Calculated properties

Crystal; Symmetry; System; Method; Remark; Result
dimer-reconstructed Si(100)-(2×1) surface with each dimer atom capped by one H; -; "etch step (*Si)2SiBr2 + Br(g) → (*Si)SiBr3 + *Si• (Br• breaking the Si-Si back bond; once the site has reacted with 1 HBr), simulation cell with a 1.18 nm² cross-section parallel to the surface"; r2SCAN+rVV10; "a structure isn't fully relaxed; its electronic state is in doubt"; "r(Si-Br) at the TS, bond formed 2.32 angstrom; Si-Si distance at the transition state, a bond that the reaction breaks 2.74 angstrom; ν_imag of the transition state (lower bound) 28 cm-1"
rhombohedral Pb₂ZrTiO₆; R3m; Bi on the Zr site (Bi_Zr); HSE; this charge state isn't settled; "nearest-neighbour distance dNN of Bi (neighbour: O), charge +1 2.03 angstrom; Bi off-site displacement, q = +1 0.11 angstrom; nearest-neighbour distance dNN of Bi (neighbour: O), charge -1 2.19 angstrom; Bi off-site displacement, q = -1 0.07 angstrom"
SiH₃Cl(ads) on C54-TiSi₂(111) (Si-term., 15.4 F/nm² preadsorbed); -; 1.36 nm² of surface per periodic cell; r2SCAN+rVV10//rev-vdW-DF2; "the same calculation in rev-vdW-DF2 missed its lab check on clean surfaces; the surface itself rearranges; the layer rearranges into a lower form than its reference; a pose with a barely broken bond is lower; an adsorbed state may be short-lived; the layer has a lower arrangement that the search missed; may include a further rebuilding of the surface"; E_ads − E_ads(clean surface), positive if weaker 0.01 eV
uncoated GaN(10-10) substrate; -; ordered monolayer of the thiol C12H23F3S (R-SH → RS* + H*, R = 12,12,12-trifluorododecyl, H* on a surface anion), coverage 4.06 molecules nm⁻², 2 per surface cell; optB88-vdW on rev-vdW-DF2 geometries; not checked against measurements; energy of reaction per attached molecule starting from the unfunctionalised substrate and the gas (negative if downhill) -4.18 eV
a-InGaZnO (In:Ga:Zn = 3:2:1); -; "O atom (bonded to 2 In and 1 Ga; 2.89 Å from the defect) at an O vacancy with one H 2.0 Å away (charge -1; as H on metal; the missing O was bonded to 3 In and 1 Ga; the metals nearest to the vacant site are Ga at 1.8 Å, In at 1.8 Å, In at 2.2 Å, In at 2.4 Å and Ga at 3.8 Å)"; r²SCAN; "such values missed their lab check; a learned potential made the glass; it may ionize in a larger cell; metals trap two of the electrons, and in HSE06 such forms are almost never as stable as charge +1"; "electric quadrupole coupling constant C_Q of the O-17 nucleus 5.08 MHz; asymmetry parameter of the nuclear quadrupole interaction 0.17"
amorphous In₂O₃ (a-In₂O₃); -; "In atom (with a share of the trapped electrons; neighbours O at 2.10, 2.16, 2.16 and 2.58 Å; nearest metal In at 2.75 Å; 3.05 Å from the defect) at interstitial H (charge -1; as a hydroxyl; nearest metals In at 2.6 Å, In at 2.7 Å, In at 2.7 Å, In at 2.9 Å and In at 2.9 Å)"; HSE06 on r2SCAN geometries; "such values missed their lab check, which had only other elements; a learned potential made the glass; metals trap two of the electrons, and in HSE06 such forms are almost never as stable as charge +1; includes a lasting rearrangement of the glass"; "¹¹⁵In quadrupole coupling C_Q (eQV_zz/h) -286 MHz; asymmetry parameter of the nuclear quadrupole interaction 0.43"
zincblende InP; -; C–P complex (C_P–P_In), charge -1, C3v symmetry, atom: the defect's C, with 1 P and 3 In as neighbours; r²SCAN; -; "maximum eigenvalue of the atom's 3×3 on-site Hessian block (all other atoms frozen) 20.6 eV/Å²; middle eigenvalue of the on-site force-constant matrix with all other atoms held fixed 6.79 eV/Å²; smallest eigenvalue of the on-site force-constant matrix with all other atoms held fixed 6.77 eV/Å²"
gaseous PtI; -; name: platinum monoiodide; binary-encounter-Bethe (BEB) theory on G0W0 levels//ωB97X-D3(BJ); not checked against measurements; "electron-impact TICS at 70 eV 13.2 Å²; electron-impact TICS at 100 eV 12.5 Å²; electron-impact TICS at 200 eV 9.56 Å²; electron-impact TICS at 500 eV 5.49 Å²; electron-impact TICS at 1000 eV 3.30 Å²"
GaP (F-43m) at 6.25% Te occupancy of the P site (1.5×10²¹ Te atoms per cm³); -; periodically doped with neutral impurities, r2SCAN cell parameters from before doping, excluding SOC; TASK on r2SCAN geometries; the same calculation in HSE06 missed its lab check; calculated band gap change of the undoped host at the same electron concentration in a jellium background -0.051 eV
Si–H bond of the SiGe model cluster SiH₂(GeH₃)–H oxidized by aqueous H₂O₂ in the presence of F⁻; -; 3 extra explicit H2O, preassociated etchant at 1 mol/L, multistep oxidation; PBE0-D3(BJ)/SMD//B3LYP-D4; this method missed its lab check; "Gibbs free energy of association of the separated reactants into the reactant complex at 25 °C 24.1 kJ/mol; free energy of TS1 with respect to the isolated reactants at 25 °C (Si–O formation with 2 H transfers) 72.3 kJ/mol; Gibbs free energy of the intermediate (adduct) relative to the separated reactants at 25 °C 68.4 kJ/mol; G_rel of TS2 (H–O formation + Si–H scission + O–O scission + H transfer, 25 °C, zero at isolated reactants) 110.5 kJ/mol; ΔG(separated reactants → product complex) at 25 °C -393.0 kJ/mol"
a-In-Zn-O (cation ratio In:Zn = 1:2); -; O atom (neighbours Zn at 1.96 Å (which has 4 O), Zn at 1.98 Å (4 O), Zn at 1.99 Å (4 O), In at 2.09 Å (5 O)), melt-quench model no. 4, without defects, 1 eV smearing, energy calibration from the experimental ZnO peak position; LAK with a full core hole on r2SCAN geometries; "not checked against measurements; a learned potential made the glass"; "O K-edge XAS peak cross-section (1st of 3 peaks) 0.83 Mb; O K-edge absorption cross section at the 2nd of 3 peaks 0.94 Mb; O K-edge absorption cross section at the 3rd of 3 peaks 0.75 Mb"
surface-hydroxylated m-ZrO₂(-111) (4.5 OH_br/nm²); -; "O atom (bonded to H and O; donating an H bond to O) of intact adsorbed H2O2, adsorbed at an areal density of 0.75/nm²"; PBEsol ΔSCF on r2SCAN+rVV10 geometries; "not checked against measurements; at best metastable, as a reacted form is lower; a bond of the surface opens; less sure, as electrons probably drifted into a level that the hole pulls down"; BE(O 1s) − BE(O 1s of O bonded to H and O in gaseous H₂O₂) -3.23 eV
anatase (TiO₂); -; Al on the Ti site (Al_Ti), net magnetization 1 μB (q = 0), 0 μB (q = -1); HISS; "the same atoms are lower as another defect; the carrier changes its orbital on the way; the host also self-traps holes; from an extrapolated curve; such barriers missed their lab check, and real ones can be far lower"; classical hole-capture energy barrier from the crossing of the configuration-coordinate curves, initial charge -1 0.01 eV
reaction of [Hg(C₃H₄N₂)(H₂O)₅]²⁺ with C₃H₄N₂ in water to give [Hg(C₃H₄N₂)₂(H₂O)₂]²⁺ and 3 H₂O; -; ligand, in any protonation state: pyrazole; PBE0-D3(BJ)/SMD//B3LYP-D4 with 12 explicit outer waters; "the same calculation in ωB97M-V/SMD missed its lab check; the method's mean absolute error on like measurements is 3.3 log units"; common logarithm of the equilibrium binding constant at 25 °C 7.5
a-Ga-Zn-O (cation ratio Ga:Zn = 1:5); -; "O atom (bonded to 1 Ga and 3 Zn; 3.60 Å from the defect) at interstitial H (charge -1; as a hydroxyl; nearest metals Zn at 2.4 Å, Zn at 2.4 Å, Zn at 2.5 Å, Ga at 2.6 Å and Zn at 2.8 Å)"; r²SCAN; "such values missed their lab check; a learned potential made the glass; metals trap two of the electrons, and in HSE06 such forms are almost never as stable as charge +1"; "electric quadrupole coupling constant C_Q of the O-17 nucleus 4.36 MHz; asymmetry parameter of the nuclear quadrupole interaction 0.83"
the reaction HCOOH* → CHOH* + O* on Rh(111) precovered with 1.9 (MeCp) per nm²; -; 1.57 nm² cell; RPBE//rev-vdW-DF2; the clean surface's cell may differ in width; TS energy shift, covered minus clean surface, gas-referenced 0.07 eV
α-quartz SiO₂; P3₂21; Al–Sn complex (Al_Si–Sn_Si), charge +1, spin 1, about C1 symmetry, nucleus: Sn with 4 O at 1.87 to 2.05 Å, part of the defect, 2.05 Å from the atom with the most spin; PBEsol on HSE06 geometries; HSE06, which gave the structure, may spread the hole too far; net spin within the atom's Voronoi cell -0.006 electrons
the aqueous cleavage of the Si-C bond of Si(OH)3-CH2Si(OH)3 (a cluster model of SiC or SiCO) by F⁻; -; 3 further explicit waters, etchant at 1 mol/L, associative path; PBE0-D3(BJ)/SMD//B3LYP-D4; "this method missed its lab check; the change with temperature is unreliable"; per-bond log10 TST rate (rate in s⁻¹) for 1 M etchant at T = 80 °C -7.4
otherwise clean AlAs(110); -; "reaction In(CH3)2* → InCH3* + CH3* (decomposition of an adsorbed fragment; the group's CH3 moves to a surface Al atom that is three or more bonds from its site, and its In atom bonds to a surface As atom that is two bonds from its site) at two bonded surface atoms (Al-CH3 and As-In(CH3)2), 1.36 nm² cell"; transition-state theory on HSE06-D3(BJ)//r2SCAN+rVV10; r2SCAN+rVV10 missed its lab check on barriers; "common logarithm of the reaction rate constant over the barrier (s⁻¹) at T = 400 °C 10.4; common logarithm of the reaction rate constant over the barrier (s⁻¹) at T = 550 °C 10.7; common logarithm of the reaction rate constant over the barrier (s⁻¹) at T = 700 °C 11.0"
the aqueous conversion of [Zn(C2H3O2)3(H2O)3]⁻ (octahedral, singlet, ligand bound by 3 carboxyl O) to [Zn(C2H3O2)3(H2O)2]⁻ (trigonal bipyramidal, singlet, ligand bound by 3 carboxyl O); -; "balanced by liquid water; ligand, in any protonation state: acetate"; ωB97M-V/SMD//B3LYP-D4 with 12 explicit outer waters and a learned potential's vibrations; "not checked against measurements; unsure by about 10 kJ/mol"; ΔG°(25 °C) 3.0 kJ/mol
bare wurtzite ZnO(10-10); -; "surface O atom (bonded to H and 3 Zn; level with the adsorbate-free surface's top heavy atom) beside the adsorbed product of the step N2H4 → NHNH2* + H* (N2H4 dissociates at a bond to H), coverage 0.75 per nm²"; PBEsol ΔSCF on r2SCAN+rVV10 geometries; the product may have lower forms; "O 1s binding energy (referenced to the vacuum level of the adsorbate-free surface, calibrated to one measured line) 537.27 eV; ΔBE(O 1s) vs. the substrate peak 1.66 eV"
cubic ScAl; Pm-3m; free-standing 1.26 nm diameter [111] nanowire, 38-atom Al₁₉Sc₁₉ repeat unit; r²SCAN; "this method missed its lab check on elements' work functions; partly reconstructed from the ideal cut; magnetic here, unlike the bulk, perhaps spuriously"; electron work function 3.53 eV
decomposition of SiH₂Cl₂* to SiH₂Cl* + Cl* over silicon-terminated TaSi₂(10-12) with preadsorbed iodine (6.5 atoms/nm²); -; 1.53 nm² of surface per periodic cell; harmonic transition-state theory on rev-vdW-DF2; "this method missed its lab check on clean surfaces' barriers; the surface itself rearranges; an adsorbed state may be short-lived; it may split as it lands; the layer rearranges into a higher form than its reference, and a lower one may exist; the search may have missed a lower arrangement of the layer"; "log10 k_fwd (s⁻¹) at 200 °C -9.4; log10 k_fwd (s⁻¹) at 300 °C -5.8; log10 k_fwd (s⁻¹) at 400 °C -3.3"
initially clean Mo(110) surface with F at a coverage of 1.2 × 10¹⁴ cm⁻²; -; recoil ejection of MoF from the surface, kick along the outward normal to the group MoF as a whole with ligands that it shared with its neighbours, which has 10 Mo-Mo and 2 F-Mo bonds to the surface and whose Mo lies 1.48 Å below the highest atom, 0.84 nm² cell at 0 K; RPBE on r2SCAN geometries; the same calculation in r2SCAN missed its lab check on differences between elements' cohesive energies; neutral MoF removal energy at frozen geometry 7.77 eV
a-In-Zn-O (cation ratio In:Zn = 1:3); -; "In atom (bonded to 4 O; to 5 O without the defect; 2.39 Å from the defect) at an O vacancy (charge +2; the missing O was bonded to 1 In and 3 Zn; nearest metals Zn at 2.4 Å, In at 2.4 Å, Zn at 2.5 Å, Zn at 2.7 Å and Zn at 2.9 Å)"; r²SCAN; "not checked against measurements; a learned potential made the glass; without the cell's charged background, about 0.2 eV higher per unit of positive charge; with the core hole its sign may differ"; "In 1s BE shift (initial state only) vs. mean In BE of the defect-free film 0.38 eV; initial-state chemical shift of the In 1s XPS binding energy from the same atom's defect-free value 0.71 eV"
reaction cyclo[CH(SiH₃)CHCHCHCH]* → cyclo[CH(SiH₂)CHCHCHCH]* + H* on Mo/Si-terminated tetragonal MoSi₂(110); -; -; optB88-vdW//rev-vdW-DF2; "the same calculation in rev-vdW-DF2 missed its lab check; an earlier saddle may be higher"; "energy barrier for the surface reaction from the adsorbed initial state 0.21 eV; saddle-point energy with respect to the gaseous reactant -2.03 eV"
a-InGaZnO (In:Ga:Zn = 5:1:3); -; "O atom (bonded to 4 In; 3.04 Å from the defect) at interstitial H (charge -1; as H on metal; nearest metals In at 2.0 Å, In at 2.0 Å, Zn at 2.6 Å, Zn at 3.0 Å and Ga at 3.2 Å)"; LAK on r2SCAN geometries; "such values missed their lab check; a learned potential made the glass; usually not the lowest form at this charge"; electric quadrupole coupling constant C_Q of the O-17 nucleus -2.26 MHz
cubic Ge; Fd-3m; interstitial Na at the 30° Shockley partial, Burgers vector 1/6⟨112⟩, line along ⟨110⟩, glide plane (111), core structure: glide set, with its core atoms paired along the line, one defect per 16.1 Å of line; r²SCAN; this method missed its lab check in Si; "Eb to the dislocation (Eb > 0 attractive), EF − E_VBM = 0.09 eV 1.33 eV; Eb to the dislocation (Eb > 0 attractive), EF − E_VBM = 0.23 eV 1.33 eV"
elementary step SiH₂Cl₂(ads) → SiH₂Cl(ads) + Cl(ads) on CO-precovered (5.7 nm⁻²) δ-Ni₂Si(100) with Ni termination, indexed in the b < a < c setting; -; 1.05 nm² of surface per periodic cell; harmonic transition-state theory on RPBE//rev-vdW-DF2; "the layer rearranges into a higher form than its reference, and a lower one may exist; the barrier may be too high, as the path starts above the reactants' lowest state; the saddle has no imaginary mode on a rigid slab; the barrier may be too low, as DFT didn't follow the whole path"; log10 of the backward rate constant in site⁻¹ s⁻¹ at 300 °C and unit coverages 3.0
bilayer of H-WSTe (S-W-Te from the bottom) on H-WSTe (Te-W-S from the bottom) midway between AbA BaB and AbA CbC stacking; -; atomic planes listed from the bottom, A/B/C for anions and a/b/c for cations; optB86b-vdW; "not checked against measurements; sensitive to the choice of valence shells"; "energy difference ΔE with respect to the AbA BaB stacking order 13.82 meV per unit cell; interlayer spacing d (between the facing atomic planes) 3.105 angstrom"
diffusion of the pair of substitutional C and a vacancy on Si sites along the (110) twin boundary in MnP-type NiSi; -; -; GGA-PBEsol; not checked against measurements; segregation energy of the defect from the NiSi lattice interior (negative = trapped at the boundary) -1.65 eV
(001)-oriented polar orthorhombic Hf₀.₅Zr₀.₅O₂ film (space group Pca2_1) between two short-circuited RuAl(110) electrodes; -; 8 cation planes thick, ordered alloy, CsCl-type RuAl strained to fit the film, abrupt single-domain model, polarization counted from cubic fluorite, with 1/2 N added for each outermost cation at its top interface; RPBE on r2SCAN+rVV10 geometries; "not checked against measurements; such voltages were far off in lab checks, mostly with the wrong sign"; built-in voltage (ΦBn,top − ΦBn,bottom)/q at D = 0 -0.07 V